Computed values

NaZnHgGaO4 (I-4)
functional: MACE-MPA-0+D3(BJ) (machine-learned potential)
transverse speed of sound in a polycrystal: 2.074 km/s
elastic Debye temperature: 289.0 K

Ni₆Co₂Y₄SiGe₇ (I-42m)
functional: PET-OMat-S (machine-learned potential)
transverse speed of sound in a polycrystal: 2.618 km/s
elastic Debye temperature: 347.9 K

Pd₂Co₃Fe (P-3m1)
functional: DFT-PBEsol
transverse speed of sound in a polycrystal: 2.583 km/s
elastic Debye temperature: 376.1 K

MgLi₃La₆Sr₂ (I4mm)
functional: PET-OMat-S (machine-learned potential)
transverse speed of sound in a polycrystal: 1.631 km/s
elastic Debye temperature: 165.4 K

Mg2AsP7 (P1)
functional: PET-OMat-S (machine-learned potential)
transverse speed of sound in a polycrystal: 3.337 km/s
elastic Debye temperature: 404.3 K

LuLaB₄C₄ (P4/m)
functional: PET-OMat-S (machine-learned potential)
transverse speed of sound in a polycrystal: 4.162 km/s
elastic Debye temperature: 623.0 K

Al₂K₂SeS₃ (P1)
functional: PET-OMat-S (machine-learned potential)
transverse speed of sound in a polycrystal: 1.933 km/s
elastic Debye temperature: 208.7 K

CoFe₃NbZr (R3m)
functional: PET-OMat-S (machine-learned potential)
remark: not the ground state
transverse speed of sound in a polycrystal: 2.709 km/s
elastic Debye temperature: 377.3 K

HgBa₂AsP (Cmc2₁)
functional: MACE-MPA-0 (machine-learned potential)
transverse speed of sound in a polycrystal: 1.721 km/s
elastic Debye temperature: 179.1 K

OsFeSrO₆ (P312)
functional: DFT-PBEsol
remark: doubtful
transverse speed of sound in a polycrystal: 2.674 km/s
elastic Debye temperature: 379.2 K
highest zone-centre vibration of the computed cell: 688.0 cm⁻¹

ScLu₃C₃ (Cc)
functional: PET-OMat-S (machine-learned potential)
transverse speed of sound in a polycrystal: 2.003 km/s
elastic Debye temperature: 268.4 K

HfZrFe2Cu (Cc)
functional: PET-OMat-S (machine-learned potential)
transverse speed of sound in a polycrystal: 2.123 km/s
elastic Debye temperature: 285.6 K

Ni₂TiHf₃Si₄ (Amm2)
functional: MACE-MPA-0 (machine-learned potential)
transverse speed of sound in a polycrystal: 3.073 km/s
elastic Debye temperature: 411.6 K

Cu₂Ba₂S₃O (Fmmm)
functional: DFT-HSE06
transverse speed of sound in a polycrystal: 2.015 km/s
elastic Debye temperature: 240.0 K

BaSrAgSbO6 (I-4)
functional: DFT-PBEsol
transverse speed of sound in a polycrystal: 2.368 km/s
elastic Debye temperature: 330.2 K

Be₃MnSe₄ (P-43m)
functional: DFT-r2SCAN
remark: not the ground state
transverse speed of sound in a polycrystal: 2.973 km/s
elastic Debye temperature: 368.1 K

Al₄PtPd₁₁ (Amm2)
functional: EAM (force field)
remark: doubtful
transverse speed of sound in a polycrystal: 2.136 km/s
elastic Debye temperature: 289.8 K

Bi₂CuK₃Cs₂ (R3m)
functional: PET-OMat-S (machine-learned potential)
transverse speed of sound in a polycrystal: 1.113 km/s
elastic Debye temperature: 106.3 K

Ba2MgAgAl4 (C2/m)
functional: DFT-r2SCAN
transverse speed of sound in a polycrystal: 2.537 km/s
elastic Debye temperature: 274.4 K

ZrHf₇Si₂C₄ (Cm)
functional: DFT-r2SCAN
transverse speed of sound in a polycrystal: 3.214 km/s
elastic Debye temperature: 425.5 K

KRbNbBr2I4 (C2)
functional: PET-OMAD-S (machine-learned potential)
transverse speed of sound in a polycrystal: 1.077 km/s
elastic Debye temperature: 108.6 K

CuSc₆TeSe (P-6)
functional: DFT-HSE06
transverse speed of sound in a polycrystal: 3.261 km/s
elastic Debye temperature: 389.9 K

Au₂V₃Nb (Amm2)
functional: DFT-r2SCAN
transverse speed of sound in a polycrystal: 2.248 km/s
elastic Debye temperature: 303.1 K

Y6Cu6Te2Se (P-62m)
functional: PET-OMAD-S (machine-learned potential)
transverse speed of sound in a polycrystal: 2.012 km/s
elastic Debye temperature: 240.4 K

SnMgLi₂Se₂S₂ (Pc)
functional: SevenNet-0 (machine-learned potential)
transverse speed of sound in a polycrystal: 1.988 km/s
elastic Debye temperature: 227.9 K

Ga₅N₃Se₂S (Pmm2)
functional: PET-OMAD-S (machine-learned potential)
transverse speed of sound in a polycrystal: 3.279 km/s
elastic Debye temperature: 433.9 K

ordered PtIn₁.₅Ga₀.₅ (Pn-3m)
functional: PET-OMat-S (machine-learned potential)
transverse speed of sound in a polycrystal: 1.444 km/s
elastic Debye temperature: 174.4 K

Ag₆Pt₃NiY₆ (P-6)
functional: SevenNet-0 (machine-learned potential)
transverse speed of sound in a polycrystal: 1.577 km/s
elastic Debye temperature: 189.1 K

CdNa₂Br₃Cl (Amm2)
functional: DFT-PBEsol
transverse speed of sound in a polycrystal: 1.600 km/s
elastic Debye temperature: 174.2 K

CuRhCoMo (I-4m2)
functional: DFT-HSE06
transverse speed of sound in a polycrystal: 3.118 km/s
elastic Debye temperature: 447.6 K

Li₅NaTe₂F₂ (I4/mmm)
functional: WC
transverse speed of sound in a polycrystal: 2.893 km/s
elastic Debye temperature: 379.4 K

Cd₄SeS₂Te (Cm)
functional: Stillinger-Weber (force field)
transverse speed of sound in a polycrystal: 2.400 km/s
elastic Debye temperature: 262.6 K